Calculated properties

formula, space group, theory, formation energy per atom [eV/atom]
SnZnAg, #216, r2SCAN, 0.11